Computed values

La2MgZn16 [No. 160] was studied in r²SCAN, where its average QTAIM atomic volume of La equals 22.5 Å³, its average QTAIM atomic volume of Mg equals 6.0 Å³ and its average QTAIM atomic volume of Zn equals 16.5 Å³.
SrAuBi2 [No. 63] was studied in r2SCAN+rVV10, where its reflectivity at 450 nm equals 51 %, its reflectivity at 550 nm equals 52 %, its reflectivity at 633 nm equals 51 % and its reflectivity at 650 nm equals 51 %.
RbCrS2 [No. 166] was studied in r²SCAN, where its magnetic moment at the Cr site equals 2.86 Bohr magnetons and its magnetic moment at the S site equals -0.08 Bohr magnetons.
Within r²SCAN, Sc5SbAs4 [No. 87] is found to have a free-carrier plasma energy without interband screening of 2.62 eV, a lowest bulk plasmon energy of 16.90 eV, a percentage of solar radiation absorbed by an opaque slab of 57 %, a visible light transmittance of a 10 nm film of 30 %, a bandwidth of hyperbolic dispersion of 0.00 eV and an average imaginary part of the interband relative permittivity (800–2500 nm) of 9.1.
CaPd6Au5 [No. 71] was studied in r²SCAN, where its average imaginary part of the interband relative permittivity (800–2500 nm) equals 31.
Y3ZrO6 [No. 148] was studied in r2SCAN+SOC, where its VB spin splitting equals 0.00 meV, its valence-band spin-splitting coefficient α equals 0.00 eV Å, its spin-orbit-induced spin splitting in the conduction band equals 0.00 meV and its CB spin-splitting coefficient α equals 0.00 eV Å.
SrAl2Si2O8 [P-3c1] was studied in r²SCAN, where its B/G ratio equals 2.21, its P-wave velocity VP equals 7.13 km/s, its transverse sound velocity equals 3.79 km/s, its Debye sound velocity vD equals 4.23 km/s, its T_Debye equals 527 K and its minimum lattice thermal conductivity κ_min equals 1.4 W/m-K.
K2ScUTe4 [No. 10] was studied in HSE, where its minimum electron effective mass m*e,min over all directions equals 0.32 m₀, its maximum electron effective mass m*e,max over all directions equals 1.3 m₀, its electron effective mass mn* (density of states) equals 1.1 m₀, its NC (300 K) equals 2.7e+19 per cm³, its effective mass of holes equals 2.2 m₀ and its hole effective mass along the lightest direction equals 0.75 m₀.
BaAuSe3 [No. 11] was studied in r2SCAN+rVV10, where its barium 5p occupation number per atom equals 6.0, its centroid of the occupied Ba 5p PDOS (EF = 0) equals -13.26 eV, its gold 5d occupation number per atom equals 9.5, its centroid of the occupied Au 5d PDOS (EF = 0) equals -4.42 eV, its selenium 4p occupation number per atom equals 4.7 and its centroid of the occupied Se 4p PDOS (EF = 0) equals -3.03 eV.
Sc5Pt9Si7 [No. 174] was studied in r²SCAN, where its bulk modulus K equals 177 GPa.
Li9Al4 [No. 12] was studied in r²SCAN, where its absorptive part of the interband relative permittivity at 0.5 eV equals 65, its absorptive part of the interband relative permittivity at 0.75 eV equals 24, its absorptive part of the interband relative permittivity at 1 eV equals 16, its absorptive part of the interband relative permittivity at 1.25 eV equals 9.3, its absorptive part of the interband relative permittivity at 1.5 eV equals 9.0 and its absorptive part of the interband relative permittivity at 2 eV equals 15.
CeReH9 [P63/mmc] was studied in r²SCAN, where its enthalpy of formation equals -0.3 eV per atom.
ZnIn2GeO6 [No. 146] was studied in r²SCAN, where its volume per atom equals 11 Å³/atom.
Co3Ge [No. 225] was studied in r²SCAN, where its elastic constant C11 equals 260 GPa, its elastic constant C12 equals 168 GPa and its elastic constant C44 equals 120 GPa.
Within r²SCAN, CaLaNi2As2 [P-3m1] is found to have an electric field gradient Vzz at Ca of -0.84 ×10²¹ V/m², a ηQ(Ca) of 0.00, a modulus of the calcium nuclear quadrupole coupling e²Qq/h of 0.831 MHz, a highest NQR transition frequency for Ca of 0.178 MHz, an electric field gradient Vzz at La of -4.79 ×10²¹ V/m² and a ηQ(La) of 0.00.
Y3CuAl5 [No. 189] was studied in r²SCAN, where its absorptive part of the interband relative permittivity at 0.5 eV equals 51, its absorptive part of the interband relative permittivity at 0.75 eV equals 26, its absorptive part of the interband relative permittivity at 1 eV equals 26, its absorptive part of the interband relative permittivity at 1.25 eV equals 27, its absorptive part of the interband relative permittivity at 1.5 eV equals 31 and its absorptive part of the interband relative permittivity at 2 eV equals 26.
Within r²SCAN, Zr3V2Ga6 [No. 59] is found to have an average QTAIM atomic volume of Zr of 15.5 Å³, an average QTAIM atomic volume of V of 13.0 Å³ and an average QTAIM atomic volume of Ga of 19.3 Å³.
Hf3Pd3Al2 [P63/mcm] was studied in r²SCAN, where its 5d-projected local density of states at the Fermi level per eV per hafnium atom equals 0.70, its 4d-projected local density of states at the Fermi level per eV per palladium atom equals 0.17 and its 3p-projected local density of states at the Fermi level per eV per aluminum atom equals 0.39.
Within r²SCAN, Ca2RhAgC [No. 123] is found to have a rhodium 4d occupation number per atom of 8.3, a centroid of the occupied Rh 4d PDOS (EF = 0) of -2.60 eV, a silver 4d occupation number per atom of 9.9, a centroid of the occupied Ag 4d PDOS (EF = 0) of -4.74 eV, a carbon 2p occupation number per atom of 3.6 and a centroid of the occupied C 2p PDOS (EF = 0) of -2.96 eV.
Within r2SCAN+U, Mn3CrO8 [P63mc] is found to have an enthalpy of formation of -1.8 eV per atom.
Within r2SCAN+rVV10, TlF [No. 57] is found to have an electric field gradient Vzz at Tl of -15.0 ×10²¹ V/m², a ηQ(Tl) of 0.09, an electric field gradient Vzz at F of 1.65 ×10²¹ V/m² and a ηQ(F) of 0.35.
La6Co2Rh [No. 162] was studied in r2SCAN+rVV10, where its mean Bader effective charge QB of La equals 0.79 e, its mean Bader effective charge QB of Co equals -1.50 e and its mean Bader effective charge QB of Rh equals -1.71 e.
AgCd2TeO6 [No. 1] was studied in r²SCAN, where its average QTAIM atomic volume of Ag equals 15.5 Å³, its average QTAIM atomic volume of Cd equals 14.9 Å³, its average QTAIM atomic volume of Te equals 8.7 Å³ and its average QTAIM atomic volume of O equals 12.8 Å³.
ScTaSn [P4/nmm] was studied in r²SCAN (remark: elastically unstable), where its elastic constant C11 equals 117 GPa, its elastic constant C12 equals 135 GPa, its elastic constant C13 equals 74.8 GPa, its elastic constant C33 equals 190 GPa, its elastic constant C44 equals 41.9 GPa and its elastic constant C66 equals 111 GPa.